First-principles data

PET-OMat-S (machine-learned potential) gives TiNb3C2N2 (R3m, rhombohedral) an elastic tensor component C44 of 141.7 GPa.
MACE-MPA-0 (machine-learned potential) predicts that Cr3Mn3Bi2 (P-6m2) has an elastic tensor component C44 of 38.51 GPa.